Calculated properties

Ba4Zr3O10 in the Ruddlesden-Popper structure, biaxially strained (001) film, ε = 0%, space group I4/mmm
functional: r²SCAN+rVV10
remark: not checked against measurements
effective coordination number of Zr: 6
largest displacement of Zr from its ideal site: 0.05 Å
largest displacement of O from its ideal site: 0.05 Å

perovskite-type BaZrO3 with 1 Ba atom and 1 O atom removed from a cell of 8 formula units, putative ground state (lowest found), stress-free, Amm2
functional: r²SCAN+rVV10
remark: not checked against measurements
effective coordination number of Zr: 5.7
largest displacement of Zr from its ideal site: 0.15 Å
largest displacement of O from its ideal site: 0.30 Å

Sr4Zr3O10 in the Ruddlesden-Popper structure, biaxially strained (001) film, ε = 0%, space group P21/c
functional: r²SCAN+rVV10
remark: not checked against measurements; the Ruddlesden-Popper cell can't hold tilts that may lower it
effective coordination number of Zr: 6
largest displacement of Zr from its ideal site: 0.10 Å
largest displacement of O from its ideal site: 0.44 Å

SrZrO3 (perovskite, 8 f.u.) with Zr-for-Sr substitution (×1) and Sr vacancy (×1), most stable configuration found, fully relaxed cell, orthorhombic Pmm2
functional: r²SCAN+rVV10
remark: not checked against measurements
effective coordination number of Zr: 5.8
largest displacement of Zr from its ideal site: 0.58 Å
largest displacement of O from its ideal site: 0.76 Å